Relaxed structures from a DFT study of an N vacancy near the interface of Si3N4 on the polar faces of Al0.25Ga0.75N

They can include metastable forms and reference structures, such as a clean host or a free molecule. Learned potentials proposed many of the starting structures, and made any amorphous part.

A periodic cell (Al40Ga110H42N291Si100, charge +2, net moment 1 μB), relaxed in HSE06:
583
Lattice="11.0371 11.4701 0 -11.9201 11.4701 0 -0.3003 -0.2072 23.7841" pbc="T T T"
H -4.189 10.32 0.019
H 7.302 10.308 0.028
N 0.04 6.633 0.531
N -1.723 12.674 0.474
N 9.756 12.671 0.475
N -0.404 18.103 0.539
N -2.305 4.41 0.676
N -2.746 15.882 0.683
N 0.751 3.524 0.835
N 2.124 8.902 0.847
N -0.916 9.684 0.825
N -7.174 11.077 0.77
N 4.306 11.077 0.77
N -4.929 13.454 0.81
N 6.55 13.451 0.806
N -8.088 14.186 0.833
N 3.391 14.187 0.83
N 0.309 14.995 0.838
N -5.83 16.499 0.77
N 5.647 16.498 0.762
N -1.359 21.151 0.838
N -3.174 7.374 0.916
N -6.236 8.043 0.914
N 5.247 8.044 0.926
N -3.614 18.844 0.933
N 1.68 20.371 0.852
N 3.101 5.808 0.977
N -4.009 10.423 1.006
N 7.472 10.419 1.016
N -10.285 11.887 0.967
N 1.195 11.889 0.963
N 2.656 17.278 0.973
Ga -3.175 13.969 1.241
Ga 8.303 13.971 1.239
Ga -1.34 7.86 1.327
Al -2.228 10.971 1.314
Al 9.252 10.972 1.323
Ga -1.779 19.328 1.34
Al 0.404 1.682 1.354
Ga -0.527 4.875 1.389
Ga -3.646 5.575 1.436
Ga 1.785 7.054 1.372
Al 0.837 10.191 1.42
Ga -5.383 11.745 1.42
Ga 6.096 11.745 1.42
Ga -8.556 12.364 1.433
Ga 2.923 12.366 1.431
Al -0.037 13.151 1.355
Ga -6.235 14.663 1.397
Ga 5.245 14.664 1.393
Ga -0.967 16.344 1.396
Ga -4.086 17.043 1.448
Ga 1.344 18.523 1.375
Al 0.396 21.66 1.428
Ga 2.577 4.094 1.455
Al 4.765 6.27 1.458
Ga -4.492 8.632 1.54
Ga -7.578 9.33 1.494
Ga 3.9 9.332 1.496
Ga 2.137 15.564 1.456
Al 4.323 17.74 1.452
Ga 6.989 8.632 1.556
N -2.252 10.939 3.234
N 9.227 10.937 3.247
N 0.355 1.758 3.274
N -2.687 2.517 3.253
N -0.516 4.849 3.304
N -1.378 7.843 3.29
N 0.86 10.077 3.33
N -0.086 13.229 3.274
N -3.128 13.988 3.257
N -0.957 16.32 3.315
N -1.821 19.312 3.311
N 0.416 21.546 3.339
N 2.573 4.054 3.406
N -3.654 5.549 3.362
N -6.652 6.331 3.375
N 4.828 6.331 3.384
N 1.73 7.115 3.372
N -4.531 8.615 3.45
N -7.583 9.322 3.422
N 3.897 9.323 3.425
N -5.394 11.676 3.371
N 6.085 11.675 3.375
N -8.427 12.426 3.384
N 3.053 12.426 3.382
N -6.26 14.794 3.362
N 5.219 14.793 3.356
N 2.132 15.524 3.406
N -4.094 17.02 3.381
N 1.287 18.584 3.379
N 6.95 8.614 3.471
Ga -1.382 1.248 3.938
Ga -2.277 4.29 3.943
Al 3.037 5.83 3.909
Ga -0.934 9.647 3.924
Ga -10.235 11.921 3.908
Ga 1.245 11.918 3.907
Ga -1.823 12.711 3.937
Ga -4.923 13.482 3.919
Ga 6.556 13.487 3.919
Ga -2.716 15.754 3.949
Al 2.601 17.3 3.912
Ga -1.374 21.119 3.934
Ga 0.799 3.524 3.958
Ga -0.037 6.61 3.986
Ga -3.149 7.343 3.97
Al -6.262 8.08 4.01
Al 5.211 8.08 4.016
Al 2.135 8.855 3.993
Ga -4.026 10.435 3.963
Ga 7.453 10.44 3.969
Ga -7.134 11.143 4.03
Ga 4.343 11.146 4.032
Ga -8.02 14.225 3.983
Ga 3.462 14.226 3.983
Ga 0.362 14.99 3.962
Al -5.835 16.525 3.975
Al 5.647 16.527 3.969
Ga -0.473 18.078 3.995
Ga -3.59 18.812 3.984
Al 1.698 20.325 3.997
N 2.997 5.843 5.846
N 2.557 17.314 5.847
N -1.383 1.228 5.896
N 0.772 3.544 5.917
N -2.228 4.3 5.897
N -0.034 6.558 5.939
N -3.144 7.36 5.909
N -6.286 8.129 5.892
N 5.191 8.13 5.906
N -9.314 8.853 5.903
N 2.162 8.853 5.898
N -0.944 9.651 5.878
N -4.056 10.455 5.918
N 7.421 10.455 5.934
N -10.228 11.931 5.891
N 1.252 11.932 5.887
N -1.823 12.697 5.895
N -4.932 13.428 5.901
N 6.546 13.429 5.899
N -8.028 14.221 5.93
N 3.453 14.221 5.929
N 0.331 15.016 5.923
N -2.669 15.77 5.913
N -5.815 16.512 5.872
N 5.666 16.513 5.856
N -3.588 18.83 5.947
N -1.387 21.118 5.9
N -7.11 11.13 5.985
N 4.368 11.13 5.988
N -0.477 18.032 5.961
Ga 0.385 1.741 6.549
Ga -2.719 2.503 6.504
Ga 2.564 4.051 6.512
Al -0.499 4.803 6.516
Ga -3.605 5.56 6.489
Ga -6.702 6.32 6.505
Ga 4.762 6.317 6.508
Al 1.716 7.094 6.481
Ga -1.368 7.874 6.525
Ga -4.501 8.643 6.496
Ga 6.964 8.654 6.486
Al -7.58 9.365 6.517
Al 3.885 9.37 6.518
Ga -10.64 10.15 6.541
Ga 0.827 10.148 6.538
Ga -2.269 10.913 6.535
Ga 9.212 10.925 6.538
Al -5.372 11.68 6.524
Al 6.101 11.691 6.526
Ga -0.056 13.205 6.548
Ga -3.16 13.959 6.506
Ga -6.256 14.718 6.524
Ga 5.226 14.731 6.523
Ga 2.13 15.522 6.512
Al -0.935 16.268 6.523
Ga -4.051 17.014 6.479
Al 1.288 18.565 6.486
Ga -1.801 19.345 6.528
Ga -8.467 12.433 6.554
Ga 3.008 12.437 6.556
N -0.489 4.79 8.414
N -3.652 5.554 8.427
N 1.722 7.095 8.376
N -4.533 8.627 8.443
N -7.556 9.329 8.412
N 3.918 9.33 8.413
N -5.382 11.686 8.433
N 6.094 11.685 8.439
N -0.93 16.263 8.43
N 1.284 18.567 8.384
N 0.415 1.7 8.526
N -2.723 2.503 8.451
N 2.608 4.007 8.478
N -6.651 6.315 8.47
N 4.82 6.315 8.478
N -1.375 7.911 8.469
N 6.942 8.626 8.485
N -10.636 10.187 8.523
N 0.842 10.192 8.515
N -2.268 10.914 8.49
N 9.21 10.918 8.499
N -8.497 12.469 8.521
N 2.981 12.471 8.524
N -0.025 13.171 8.525
N -3.165 13.972 8.457
N -6.29 14.752 8.489
N 5.189 14.754 8.486
N 2.17 15.478 8.479
N -4.097 17.022 8.462
N -1.833 19.377 8.532
Ga -3.625 18.823 8.884
Ga -2.281 4.315 9.021
Al -5.369 5.033 9.043
Ga -0.046 6.602 9.017
Ga -3.166 7.359 9.009
Al -6.252 8.088 9.021
Al 5.196 8.085 9.017
Ga -2.712 15.764 9.017
Al -5.838 16.495 9.036
Ga -0.465 18.063 9.015
Ga -1.391 1.248 9.104
Ga 0.838 3.518 9.123
Ga 3.004 5.812 9.082
Ga -9.316 8.86 9.104
Ga 2.141 8.857 9.098
Ga -4.051 10.405 9.078
Ga 7.431 10.432 9.074
Ga -7.166 11.133 9.056
Ga 4.304 11.136 9.057
Ga -1.829 12.697 9.099
Ga -4.943 13.462 9.085
Ga 6.538 13.478 9.08
Al -8.03 14.226 9.091
Al 3.458 14.227 9.096
Ga 0.411 14.977 9.123
Ga 2.591 17.281 9.08
Ga -0.922 9.69 9.183
Al -10.201 11.928 9.155
Al 1.275 11.921 9.161
Ga -1.358 21.19 9.185
N -2.284 4.315 10.945
N -5.346 4.997 10.939
N -0.024 6.64 10.942
N -3.136 7.38 10.918
N -6.263 8.082 10.91
N 5.19 8.08 10.913
N -5.823 16.464 10.936
N -0.439 18.109 10.949
N 2.953 5.841 11.033
N -4.047 10.41 11.043
N 7.449 10.406 11.047
N -7.212 11.048 10.999
N 4.269 11.042 11.003
N -1.848 12.762 11.045
N -8.027 14.238 10.994
N 3.462 14.232 10.998
N -2.727 15.793 10.951
N 2.536 17.303 11.03
N -1.414 1.297 11.05
N 0.815 3.497 11.124
N -9.295 8.807 11.079
N 2.164 8.804 11.069
N -10.228 11.932 11.081
N 1.247 11.921 11.088
N -4.882 13.453 11.062
N 6.598 13.45 11.055
N 0.377 14.969 11.123
N -0.923 9.753 11.206
N -1.353 21.266 11.213
Ga -0.516 4.868 11.524
Ga -0.938 16.325 11.533
Al 0.352 1.715 11.644
Al -2.693 2.589 11.572
Ga -3.615 5.621 11.579
Ga -6.68 6.27 11.554
Ga 4.747 6.262 11.565
Ga -1.385 7.897 11.6
Ga -4.491 8.592 11.561
Ga 6.842 8.712 11.604
Al -7.536 9.264 11.598
Al 3.887 9.276 11.603
Ga -5.452 11.626 11.593
Ga 6.008 11.668 11.592
Al -0.085 13.174 11.642
Al -3.129 14.021 11.575
Ga -6.276 14.657 11.64
Ga 5.227 14.704 11.627
Ga -4.134 16.907 11.637
Al 1.652 7.073 11.673
Ga -8.438 12.439 11.699
Ga 3.029 12.439 11.704
Al 1.281 18.534 11.68
Ga -1.538 19.466 11.695
Ga 2.589 4.056 11.784
Ga -2.346 11.018 11.752
Ga 9.131 11.062 11.798
Ga 2.171 15.521 11.783
Ga 0.93 10.117 11.867
Ga -10.466 10.162 11.883
H 0.236 1.484 13.218
H -0.207 12.984 13.22
H -8.226 12.586 13.28
H 3.285 12.589 13.284
N -2.536 2.951 13.376
N -0.685 5.199 13.45
N 5.027 6.074 13.446
N 6.983 8.225 13.398
N -4.502 8.279 13.448
N -5.824 11.487 13.424
N 5.667 11.494 13.423
N -2.97 14.415 13.375
N -3.404 5.77 13.492
N -6.472 6.106 13.451
N 1.384 7.154 13.543
N -1.493 7.813 13.492
N -7.421 8.692 13.549
N 4.058 8.673 13.543
N -1.101 16.663 13.453
N -3.803 17.239 13.459
N 0.948 18.64 13.541
N -1.921 19.269 13.491
N 2.945 4.277 13.656
N -6.352 14.597 13.727
N 5.128 14.61 13.726
N 2.504 15.755 13.656
N -9.904 9.84 13.813
N 1.578 9.832 13.808
N -2.896 11.472 13.803
N 8.587 11.477 13.808
H -0.022 4.533 13.875
Si -2.327 4.571 13.928
H -7.208 9.624 13.939
H -5.382 14.844 13.949
H 6.097 14.865 13.942
Si -2.731 16.021 13.93
H -0.44 15.99 13.883
Si -3.087 7.412 14.008
Si -5.989 7.614 14.042
Si 5.468 7.585 14.04
H 4.266 9.598 13.951
Si -3.517 18.88 13.998
Si -0.223 6.839 14.115
Si -0.631 18.284 14.139
Si -7.379 16.101 14.221
Si 4.106 16.126 14.215
H 0.45 2.647 14.308
Si 2.37 8.341 14.315
H 0.015 14.112 14.313
Si 1.952 19.828 14.319
H -2.155 10.979 14.354
H 9.327 10.998 14.376
Si -4.52 11.185 14.487
Si 6.962 11.218 14.498
Si -6.307 12.81 14.463
Si 5.16 12.827 14.453
Si -3.072 13.187 14.565
Si 8.403 13.218 14.572
N 0.552 3.392 15.005
N 0.113 14.864 15.004
Si 2.169 3.907 15.128
Si -10.579 10.612 15.114
Si 0.901 10.605 15.107
N -4.652 12.86 15.141
N 6.823 12.871 15.148
Si 1.736 15.375 15.127
N -10.391 12.281 15.38
N 1.086 12.278 15.373
N -0.802 10.652 15.526
N -1.247 22.128 15.525
N -2.278 4.314 15.592
N -2.71 15.796 15.591
N 5.694 7.659 15.737
N -3.019 7.855 15.712
N -8.547 14.219 15.703
N 2.931 14.214 15.7
N -3.459 19.325 15.691
N -1.375 1.842 15.764
N -5.794 7.659 15.751
N -4.891 10.182 15.789
N 6.592 10.178 15.772
N -7.258 11.947 15.77
N 4.22 11.944 15.762
N -1.815 13.31 15.76
N -0.391 6.789 15.864
N -7.218 16.308 15.944
N 4.253 16.31 15.944
N -0.834 18.256 15.868
Si -0.861 3.465 16.027
N 2.811 8.045 15.996
N -8.673 8.051 16
Si -1.298 14.926 16.031
Si -0.094 0.815 16.139
Si -0.536 12.275 16.137
Si -8.893 12.659 16.145
Si 2.582 12.654 16.142
H -2.454 5.097 16.207
N 1.943 5.257 16.25
H -2.87 16.58 16.209
N 1.498 16.728 16.249
Si -4.446 8.591 16.293
Si 7.035 8.596 16.293
Si -1.677 7.582 16.748
Si -7.108 7.935 16.747
Si 4.373 7.931 16.74
N -10.2 10.018 16.742
N 1.286 10.02 16.741
Si -6.208 10.87 16.783
Si 5.268 10.87 16.774
Si -7.387 14.819 16.846
Si 4.089 14.82 16.842
Si -2.12 19.055 16.752
H -5.502 13.534 16.934
H 5.974 13.537 16.929
Si 0.487 5.754 17.007
Si 0.049 17.216 17.017
Si 3.435 5.398 17.055
Si -0.366 10.197 17.148
Si 2.993 16.871 17.056
Si -0.812 21.673 17.148
Si -8.972 9.166 17.449
Si 2.509 9.162 17.446
N -7.242 9.581 17.373
N 4.245 9.576 17.364
N -0.411 4.218 17.466
N -0.857 15.687 17.468
N -6.233 13.835 17.582
N 5.241 13.833 17.576
H -4.668 6.053 17.696
H -5.112 17.52 17.695
N -1.182 8.915 17.785
N -9.33 12.836 17.786
N 2.145 12.834 17.784
N -1.632 20.389 17.78
N -0.146 0.317 17.856
N -2.078 6.431 17.942
N 4.058 6.707 17.944
N -0.586 11.784 17.855
N -2.525 17.901 17.936
N 3.604 18.18 17.949
N -4.403 8.774 18.006
N 7.083 8.772 18
N -5.081 11.597 18.033
N 6.396 11.593 18.024
N 3.493 4.012 18.058
N 3.047 15.481 18.055
H -9.883 12.098 18.194
H 1.59 12.097 18.19
N 0.602 6.752 18.436
N 0.156 18.223 18.436
H -3.193 13.618 18.565
H 8.291 13.622 18.552
Si -3.549 5.997 18.651
Si -4.114 10.366 18.732
Si 7.364 10.368 18.73
Si -3.994 17.464 18.653
Si -9.245 14.207 18.8
Si 2.232 14.205 18.797
Si -1.417 3.896 18.907
Si -1.86 15.361 18.914
N -1.825 2.215 18.974
Si -6.023 12.756 19.015
Si 5.453 12.757 19.009
N -2.266 13.682 18.974
N -3.122 4.433 19.2
Si -0.911 6.518 19.227
N -9.374 8.849 19.181
N 2.111 8.85 19.179
N -3.564 15.903 19.203
Si -1.356 17.986 19.228
Si -1.115 0.69 19.276
N -2.504 10.676 19.349
N 8.974 10.678 19.346
Si -1.555 12.155 19.276
Si -1.374 9.3 19.485
Si -1.818 20.772 19.487
Si -4.979 8.128 19.57
Si 6.499 8.129 19.569
Si 4.273 6.283 19.671
Si 3.83 17.754 19.673
N 1.305 3.035 19.828
Si 1.602 7.27 19.785
N -6.942 11.408 19.811
N 4.537 11.406 19.806
N 0.863 14.506 19.828
Si 1.157 18.74 19.788
N -0.544 4.984 19.931
N -0.987 16.454 19.931
N -8.097 13.765 19.974
N 3.383 13.763 19.968
N -6.498 16.38 20.028
N 4.978 16.38 20.024
N 2.564 5.867 20.12
N -3.982 6.864 20.1
N -6.587 7.93 20.118
N 4.892 7.931 20.114
N 2.117 17.336 20.123
N -4.424 18.335 20.099
N -1.585 7.778 20.168
N -4.84 9.757 20.171
N 6.64 9.757 20.166
N -5.52 13.959 20.228
N 5.958 13.958 20.222
N -2.03 19.248 20.164
Si -4.374 4.059 20.294
Si -4.816 15.53 20.3
N -0.026 9.894 20.43
Si -9.762 10.068 20.422
Si 1.718 10.068 20.419
N -9.783 11.794 20.356
N 1.696 11.795 20.355
N -0.471 21.364 20.43
Si 1.127 4.663 20.468
Si 0.687 16.133 20.472
Si -7.024 14.841 20.616
Si 4.454 14.841 20.611
Si -6.696 9.744 20.653
Si 4.781 9.744 20.65
Si -8.149 12.204 20.655
Si 3.33 12.203 20.652
Si 1.128 1.603 20.907
Si 0.686 13.073 20.907
H -0.828 22.177 20.947
N -0.49 0.937 20.997
H -0.384 10.702 20.951
N -0.931 12.408 20.998
Si -2.788 7.376 21.32
H 0.148 8.224 21.345
Si -3.231 18.847 21.322
H -0.297 19.696 21.347
N 0.695 7.365 21.395
N 0.248 18.836 21.397
N -8.34 9.893 21.516
N 3.139 9.893 21.514
Si -4.217 10.092 21.769
Si 7.26 10.093 21.768
N -4.134 4.325 22.032
N -3.546 11.747 22.019
N 7.933 11.746 22.018
N -4.575 15.798 22.038
N 0.775 4.83 22.182
N -1.934 6.03 22.211
N -3.28 8.743 22.177
N 8.196 8.743 22.178
N 0.33 16.302 22.184
N -2.378 17.503 22.215
N -5.949 10.15 22.254
N 5.53 10.15 22.251
H -4.354 12.298 22.327
H 7.125 12.299 22.322
N -7.854 12.413 22.332
N 3.625 12.413 22.33
N -7.413 15.116 22.271
N 4.063 15.116 22.265
Si -1.668 1.255 22.376
N 1.666 2.297 22.396
N -1.371 3.034 22.382
H -6.017 6.142 22.392
H 5.459 6.142 22.399
Si -2.11 12.726 22.376
N 1.224 13.769 22.396
N -1.815 14.507 22.384
Si -0.169 6.24 22.49
Si -0.612 17.712 22.494
Si -2.522 4.406 22.686
Si -2.964 15.878 22.692
Si -7.428 10.829 22.804
Si 4.051 10.83 22.802
Si -6.16 16.223 22.797
Si 5.319 16.222 22.79
Si 0.367 3.351 22.895
Si -8.5 13.884 22.896
Si 2.978 13.885 22.893
Si -0.076 14.821 22.897
H 1.894 8.684 23.611
H -1.264 9.459 23.587
H 1.446 20.154 23.616
H -1.707 20.925 23.6
H -3.528 7.332 23.691
H -6.507 7.888 23.679
H 4.982 7.888 23.691
H -3.968 18.8 23.707
